Calculated properties

extra F atom at the dangling bond of a C atom bound to three Si atoms near the interface in model 3 of SiO$_2$ on the (0001) and (000-1) faces of 4H-SiC, C-face (000-1) 4H-SiC under study at interface 2 with SiO$_2$, defect depth 0.9 Å in the 4H-SiC | HSE06 (remark: one site in one model; the site was built around H, so may be tight; a lower structure may be missing; not checked against measurements) | ΔE$_{rxn}$ of passivation by atom exchange with molecular F$_2$ (< 0 if exothermic, mid-gap Fermi level in 4H-SiC): -3.08 eV | passivation reaction energy (negative if exothermic) from HF, releasing 1/2 H2 (Fermi level at mid-gap of 4H-SiC): -0.18 eV
YAG (Y$_3$Al$_5$O$_{12}$) (#230), point defect P$_{O}$ | r2SCAN with HSE06 band edges (remark: this method missed its lab check on levels) | zero-phonon energy for hole capture at a centre of charge -1: 3.89 eV | Franck–Condon shift for hole capture at charge -1: 0.97 eV | mean phonon energy ħω for hole capture at q = -1: 68 meV | lower-bound estimate of the Huang–Rhys parameter S for hole trapping in charge state -1: 14.4 | classical hole capture barrier (q = -1): 2.18 eV | photoluminescence linewidth at 300 K for recombination of a valence-band hole with the defect in charge state -1: 0.65 eV
Al in place of Ti at the 180° domain wall on (100) in tetragonal BaTiO3, with a and b clamped to SrTiO3, charge -1, defect at (0.5, 0.5, 0.5) of the non-polar parent's cell, one defect per 65 Å² of wall, wall moving held flat | r2SCAN on r2SCAN+rVV10 geometries (remark: not checked against measurements) | activation energy for motion of an equal area of pristine domain wall: 0.312 eV
intermetallic Pd$_2$Al (#62) | r2SCAN+rVV10//rev-vdW-DF2 (remark: counts from a falsely ferromagnetic state of an element) | enthalpy of formation at 298 K (harmonic approximation): -0.823 eV/atom
gaseous RhFCl⁻, triplet, anion of: chlorofluororhodium | ωB97M-V//ωB97X-D3(BJ) (remark: the singlet is spin-contaminated, so the true gap is probably about twice this) | singlet–triplet electronic energy gap (E$_S$ − E$_T$): 0.40 eV
polar orthorhombic (Pca21) HfO$_2$ with Be on 9.38% of the cation sites and compensating vacancies on 4.69% of the O sites, zero stress, one Hf$_{29}$Be$_3$O$_{61}$ special quasirandom structure (SQS) | PBEsol (remark: the polar phase is strongly distorted; a more distorted form of the stress-free polar phase is lower) | average low-frequency dielectric constant at constant strain: 23.0 | ε$_{11}$^S (static, a = long axis): 20.0 | static relative permittivity ε$_r$ along the b axis at constant strain: 23.4 | static k value along the polar c axis at fixed strain: 25.6
the gas-phase dissociative ionization e⁻ + InH2 → InH + H⁺ + 2 e⁻ | ωB97M-V//ωB97X-D3(BJ) (remark: not checked against measurements) | 0 K thermochemical threshold energy: 14.90 eV
a free-standing (001) film of 6 cation layers cut from monoclinic (P21/c) ZrO2, in-plane lattice relaxed, with areas as cut, bare | r2SCAN+rVV10 (remark: not checked against measurements; the film left that phase as it relaxed, and what it became depends on the search) | mean Bader charge of the cations in cation layer 1, counted inward from the surface and averaged over the two faces: 2.62 e | mean Bader charge of the cations in cation layer 2, counted inward from the surface and averaged over the two faces: 2.65 e | mean Bader charge of the cations in cation layer 3, counted inward from the surface and averaged over the two faces: 2.66 e
reaction dmbd* → CH3C(CH2)C(CH2)CH2* + H* on Al-terminated RuAl(100), dmbd: 2,3-dimethylbutadiene | RPBE//rev-vdW-DF2 | activation energy from the adsorbed reactant: 1.53 eV | transition-state energy referenced to the vapour-phase reactant: 0.64 eV
4H-SiC, nearest-neighbor V$_{C}$–Si$_{C}$ pair, 4H polytype, charge -1, spin 1/2, on the quasi-cubic site of C and the quasi-cubic site of C, about C1 symmetry, nucleus: C with 4 Si at 1.86 to 1.92 Å, 4.77 Å from the atom with the most spin | PBEsol on HSE06 geometries | A$_{iso}$(¹³C): 9.69 MHz | axial component b of the carbon-13 hyperfine tensor (A∥ = a + 2b): 3.17 MHz | Voronoi atomic spin population ρ: 0.028 electrons
a 6-atom Cu cluster on bare bixbyite In2O3(111), lowest form found, unreacted with the surface | r2SCAN+rVV10 (remark: this method missed its lab check; rests on an intact structure that is metastable against reacting with the surface) | dissociation energy into adsorbed 4-atom and 2-atom clusters: 0.97 eV
baddeleyite-type HfO$_2$, point defect B$_{Hf}$, charge 0, spin 1/2, about C1 symmetry, nucleus: Hf with 7 O at 2.03 to 2.23 Å, 2.23 Å from the atom with the most spin | r2SCAN on HSE06 geometries | Voronoi atomic spin population ρ: -0.006 electrons
HfZrO4 (Pc), Cr on Hf's site, an ordered alloy, in its lowest form at each charge | HSE06 (remark: the supercell may bias an open shell's anisotropy; not checked against measurements) | minimum principal component of the elastic dipole tensor for q = 0 (positive = expansive): -8.3 eV | middle principal value of the elastic dipole tensor P$_{ij}$ at q = 0 (positive = expands the crystal): -6.3 eV | largest eigenvalue of the defect force-dipole tensor at charge 0 (positive when the defect expands the lattice): 3.0 eV
intact Zn–O bond near the amorphous SiO$_2$/amorphous InGaZnO$_4$ interface, 0.6 Å into the amorphous SiO2 from interface 1, total charge 0, reaction: Zn-O + H2 → Zn-H + H-O | HISS (remark: one path at one site in one model; the bonds that change differ from those named; not checked against measurements) | ΔE‡ (forward): 2.52 eV | reverse energy barrier: 0.48 eV | energy difference between final and initial states, E$_f$ − E$_i$: 2.04 eV
an O vacancy in amorphous In-Ga oxide (In:Ga = 3:1), 180-atom sample no. 2 | r²SCAN (remark: a learned potential made the glass; not checked against measurements) | average relative energy across all O sites, each only locally relaxed, with the most stable configuration found as zero, charge +2: 1.70 eV | standard deviation of the energy over all O sites at charge +2, each only locally relaxed: 0.80 eV
polar Pca2₁ phase of ZrO$_2$ with 3.12 cat.% In and 3.12 cat.% Nb, fully relaxed, one Zr$_{30}$InNbO$_{64}$ special quasirandom structure (SQS), single-domain, x_1 along the long axis and x_3 along P, with P referenced to fluorite | r2SCAN+rVV10 (remark: not checked against measurements) | piezoelectric strain coefficient d$_{33}$: -2.6 pm/V | piezoelectric strain coefficient d$_{31}$: -3.3 pm/V | piezoelectric strain coefficient d$_{32}$: -3.0 pm/V | piezoelectric strain coefficient d$_{15}$: -3.2 pm/V | piezoelectric strain coefficient d$_{24}$: 8.5 pm/V | effective piezoelectric coefficient d33,f of a clamped film along c: -4.55 pm/V